First-principles data

Task: estimate the hybrid DFT (HSE06) result for an O vacancy with added 2 H near the interface of amorphous HfO2 on amorphous SiO2 (model 2) (in the amorphous HfO2, 0.3 Å away from interface 1) (remark: one site in one model; the passivant doesn't stay bonded at the defect).
Answer: net spin moment (charge state +3) 1 μB and largest Hirshfeld spin of one atom, on Hf (charge state +3) 0.37 μB

Q: What does hybrid DFT (HSE06) give for Ge on Ga's site with added H near the interface of SiO2 on the polar faces of GaN (3.2 Å deep in GaN, interface 1, Ga-face (0001) GaN/SiO2) (remark: one site in one model)?
A: The net spin moment (charge state +2) is 0.00 μB.